Calculated properties

* CdBe2S3 [Fdd2]: r2SCAN+rVV10 m_e* 0.43 m₀
* zinc-blende Ge0.5Si0.5 [F-43m]: r2SCAN+rVV10 m_e* 0.29 m₀